Compound  Symmetry  Method  Result
AuScTe2  Amm2  r2SCAN+rVV10  nearest neighbours (Au–Te) 2.79 Å; nearest neighbours (Sc–Te) 2.99 Å
As3P2TeY6  C2/m  DFT (r2SCAN)  states at the Fermi level 0.17 per eV per atom